At the transition-state theory on HSE06-D3(BJ)//r²SCAN+rVV10 level, the reaction Mo(CO)6 → Mo(CO)5* + CO (neutral ligand's displacement) on α-cristobalite SiO2(101) with 4.9 single silanols per nm² (1.63 nm² cell) (remark: not checked against measurements) shows a log10 of the number of barrier crossings per second per free site from the gas at 1 Torr, 100 °C of -9.6, a log10 of the number of barrier crossings per second per free site from the gas at 1 Torr, 200 °C of -7.4, a log10 of the number of barrier crossings per second per free site from the gas at 1 Torr, 300 °C of -5.9, a log10 of the number of barrier crossings per second per free site from the gas at 1 Torr, 400 °C of -4.8, a lg(k/s⁻¹), adsorbed state → TS, at 100 °C of -5.1 and a lg(k/s⁻¹), adsorbed state → TS, at 200 °C of -1.3.
According to transition-state theory on HSE06-D3(BJ)//r²SCAN+rVV10, the reaction Si3H8(g) → Si2H5* + SiH3* (dissociative adsorption; the two halves go to facing atoms of two dimer rows) at whichever two nearby dimer atoms give the lowest path (bare Si and bare Si) on clean silicon (001) surface with a 2×1 reconstruction (2.36 nm² cell) (remark: r2SCAN+rVV10 missed its lab check on barriers; a lower path may exist; a state with two lone dangling bonds may have a lower, spin-polarized form; its electronic state is in doubt) has a log10 of the number of barrier crossings per second per free site from the gas at 1 Torr, 400 °C of -1.1, a log10 of the number of barrier crossings per second per free site from the gas at 1 Torr, 600 °C of -0.5, a log10 of the number of barrier crossings per second per free site from the gas at 1 Torr, 800 °C of -0.1, a log10 of the number of barrier crossings per second per free site from the gas at 1 Torr, 1000 °C of 0.3, a lg(k/s⁻¹), adsorbed state → TS, at 400 °C of 3.4 and a lg(k/s⁻¹), adsorbed state → TS, at 600 °C of 5.6.